LiMg4Cd2Ga [I4/mcm]; r2SCAN; bulk modulus B_0 46 GPa
BaBeSiSe4 [Ama2], temperature: 300, bands: hse06, carriers: holes, doping: 19; AMSET (r²SCAN's bands fitted to HSE06's, with spin-orbit coupling); AMSET-predicted Seebeck coefficient α at n_h = 10¹⁹ cm⁻³ and T = 300 K 321 μV K⁻¹
PrCr2Si2C [P4/mmm], (001) surface, another cut; r2SCAN; surface formation energy 1.6 J/m²
CuZn2AlSe4 [I-42m]; r2SCAN; mean atomic volume 22 A^3/atom
K4LiAlO4 [Pbca]; HSE06; computed band gap 4.3 eV
Ca2Pt3O8 [R-3m], temperature: 300, mass of: Pt, mass: 75.0; Boltzmann equation in PET-MAD, on a structure that the potential relaxed and DFT didn't, with Pt's mass set to 75; κ_C/(κ_P + κ_C) at T = 300 K (MLIP-based phonon BTE, mass substitution on one element) 2.00 %; proportion of heat-carrying phonon scattering due to 4-phonon interactions at 300 K (Peierls-Boltzmann equation, machine-learning force field, one element assigned a different mass) 4.0 %; κ-weighted median phonon MFP at 300 K with mass substitution on one element (Boltzmann transport, ML force field) 70.1 nm; lattice thermal conductivity along the a axis at 300 K from the Boltzmann transport equation using a machine learning interatomic potential, with the mass of one element altered 27.08 W/mK; MLIP-based phonon thermal conductivity in the b direction at 300 K from Boltzmann transport theory with one element's mass artificially altered 27.08 W/mK; lattice thermal conductivity along the c axis at 300 K (BTE, machine-learning potential) with the atomic mass of one element changed 14.79 W/mK
Sr3LaO4 [P4/mmm]; r2SCAN; D_calc 5.66 g/cc; decomposition energy (negative if stable) 44 meV atom⁻¹; total density of states (TDOS) at E_F 0.17 per eV per atom
Ti8N7 [P-3m1]; isotropic Eliashberg theory in r²SCAN; T_c (isotropic Migdal–Eliashberg) 4.3 K